{"formula": "monoclinic C12H16N2O4Se", "sg": "C2", "xc": "r²SCAN+rVV10", "average Bader volume of C [Å3]": 11.9, "average Bader volume of H [Å3]": 5.2, "average Bader volume of O [Å3]": 17.5, "average Bader volume of N [Å3]": 12.6, "average Bader volume of Se [Å3]": 8.5}